Calculated properties

crystal; case; method; remark; energy of the adsorbed products relative to the separated reactants [eV]
a-HfO2 (6.7 OH/nm²); "reaction O-H* + Hf(NMe2)4 → O-Hf(NMe2)3* + HNMe2 (Hf(NMe2)4 = tetrakis(dimethylamido)hafnium) at a full inhibitor layer of CF3C2H4SH (bound by CF3C2H4SH + OH* → C3H4SF3* + H2O; 3.3 per nm²), 1.19 nm² cell"; rev-vdW-DF2//r²SCAN+rVV10; "not checked against measurements; one patch of a glass that a learned potential made"; -0.11